Simulation summary

Task: estimate the r2SCAN meta-GGA result for LaNiSb (space group F-43m, No. 216).
Answer: elastic modulus C44 21.31 GPa, Poisson's ratio (Voigt–Reuss–Hill average) 0.307, speed of sound (longitudinal, polycrystalline) 4.250 km/s, polycrystalline transverse sound velocity 2.241 km/s and Debye temperature ΘD from the average sound velocity 258.8 K

Task: estimate the SevenNet-l3i5 (machine-learned potential) result for TiTa2NbC4 (space group P4/mmm, No. 123).
Answer: elastic modulus C44 129.1 GPa, Poisson's ratio (Voigt–Reuss–Hill average) 0.260, speed of sound (longitudinal, polycrystalline) 7.144 km/s, polycrystalline transverse sound velocity 4.072 km/s and Debye temperature ΘD from the average sound velocity 604.6 K

Task: estimate the PET-MAD-S 1.6 (machine-learned potential) result for V4AgCuC2 (space group P-6m2).
Answer: elastic modulus C44 51.03 GPa, Poisson's ratio (Voigt–Reuss–Hill average) 0.304, speed of sound (longitudinal, polycrystalline) 6.025 km/s, polycrystalline transverse sound velocity 3.198 km/s and Debye temperature ΘD from the average sound velocity 467.1 K

Q: What does PET-OMat-S+D3(BJ) (machine-learned potential) give for Rb4Na2AsP (space group P-6m2, No. 187)?
A: The elastic modulus C44 is 10.08 GPa, the Poisson's ratio (Voigt–Reuss–Hill average) is 0.236, the speed of sound (longitudinal, polycrystalline) is 3.014 km/s, the polycrystalline transverse sound velocity is 1.772 km/s and the Debye temperature ΘD from the average sound velocity is 180.6 K.

Q: What does DFT (PBEsol) give for Ti2PtIrCu2Al2 (space group P-4m2)?
A: The elastic modulus C44 is 92.17 GPa, the Poisson's ratio (Voigt–Reuss–Hill average) is 0.384, the speed of sound (longitudinal, polycrystalline) is 5.032 km/s, the polycrystalline transverse sound velocity is 2.188 km/s and the Debye temperature ΘD from the average sound velocity is 305.7 K.

Task: estimate the HSE06 hybrid DFT result for TiNiZnIn (space group F-43m, No. 216).
Answer: elastic modulus C44 73.29 GPa, Poisson's ratio (Voigt–Reuss–Hill average) 0.346, speed of sound (longitudinal, polycrystalline) 4.899 km/s, polycrystalline transverse sound velocity 2.376 km/s and Debye temperature ΘD from the average sound velocity 321.6 K

Q: What does PET-MAD-S 1.6 (machine-learned potential) give for CaGeTe2 (space group R-3m)?
A: The elastic modulus C44 is 40.48 GPa, the Poisson's ratio (Voigt–Reuss–Hill average) is 0.223, the speed of sound (longitudinal, polycrystalline) is 4.016 km/s, the polycrystalline transverse sound velocity is 2.398 km/s and the Debye temperature ΘD from the average sound velocity is 254.3 K.

Task: estimate the DFT (PBEsol) result for RbLi2Sb (space group Fm-3m, No. 225).
Answer: elastic modulus C44 2.98 GPa and Poisson's ratio (Voigt–Reuss–Hill average) 0.349

Task: estimate the GFN1-xTB (tight binding) result for Ga7P3As3Sb (space group R3m, No. 160).
Answer: elastic modulus C44 25.74 GPa, Poisson's ratio (Voigt–Reuss–Hill average) 0.299, theoretical Vickers hardness (Hv, empirical model) 4.289 GPa, speed of sound (longitudinal, polycrystalline) 4.649 km/s, polycrystalline transverse sound velocity 2.489 km/s and Debye temperature ΘD from the average sound velocity 287.0 K

Task: estimate the PET-OMat-S (machine-learned potential) result for In7P5As2 (space group R3m, No. 160).
Answer: elastic modulus C44 25.66 GPa, Poisson's ratio (Voigt–Reuss–Hill average) 0.273, theoretical Vickers hardness (Hv, empirical model) 4.430 GPa, speed of sound (longitudinal, polycrystalline) 4.419 km/s, polycrystalline transverse sound velocity 2.470 km/s and Debye temperature ΘD from the average sound velocity 271.7 K

Q: What does SevenNet-0 (machine-learned potential) give for W3Ta2C5 (space group P-6m2, No. 187)?
A: The elastic modulus C44 is 103.2 GPa, the Poisson's ratio (Voigt–Reuss–Hill average) is 0.345, the speed of sound (longitudinal, polycrystalline) is 5.791 km/s, the polycrystalline transverse sound velocity is 2.818 km/s and the Debye temperature ΘD from the average sound velocity is 423.0 K.

Task: estimate the SevenNet-l3i5 (machine-learned potential) result for MgHf2Au3 (space group P4/mmm, No. 123).
Answer: elastic modulus C44 32.76 GPa and Poisson's ratio (Voigt–Reuss–Hill average) 0.425

Task: estimate the MACE-MPA-0 (machine-learned potential) result for Nb3MoRu2 (space group P4/mmm, No. 123).
Answer: elastic modulus C44 58.42 GPa, Poisson's ratio (Voigt–Reuss–Hill average) 0.367, speed of sound (longitudinal, polycrystalline) 5.697 km/s, polycrystalline transverse sound velocity 2.614 km/s and Debye temperature ΘD from the average sound velocity 345.0 K

Task: estimate the SevenNet-0 (machine-learned potential) result for Ba3CaN2O (space group P4/mmm, No. 123) (remark: doubtful: the cell is unstable against strain in DFT).
Answer: elastic modulus C44 19.22 GPa, Poisson's ratio (Voigt–Reuss–Hill average) 0.333, speed of sound (longitudinal, polycrystalline) 4.196 km/s, polycrystalline transverse sound velocity 2.099 km/s and Debye temperature ΘD from the average sound velocity 238.8 K

Task: estimate the EAM (force field) result for Au5Ni (space group P4/mmm, No. 123).
Answer: elastic modulus C44 48.10 GPa, Poisson's ratio (Voigt–Reuss–Hill average) 0.408, speed of sound (longitudinal, polycrystalline) 3.349 km/s, polycrystalline transverse sound velocity 1.320 km/s and Debye temperature ΘD from the average sound velocity 176.8 K

Q: What does CHGNet 0.3.0 (machine-learned potential) give for MoTaO4 (space group P-421m, No. 113) (remark: doubtful: it relaxed to a cell whose proportions differ from the given one's by over 8%)?
A: The elastic modulus C44 is 43.68 GPa, the Poisson's ratio (Voigt–Reuss–Hill average) is 0.369, the speed of sound (longitudinal, polycrystalline) is 5.659 km/s, the polycrystalline transverse sound velocity is 2.579 km/s and the Debye temperature ΘD from the average sound velocity is 373.4 K.